Simulation summary

Calculations on the (10-10) surface of rhombohedral SrNiCu2 (R-3m) (film thickness 3.6 Å) with PBEsol yield a specific surface energy of 1.43 J/m2. With HSE06, we obtain for a neutral Ca vacancy (V(Ca)) in tetragonal CaNiCuSi2 (I-4m2) (25-atom supercell, elemental reference states) (remark: doubtful: it includes the strain energy of another functional's geometry) a formation enthalpy of 3.82 eV.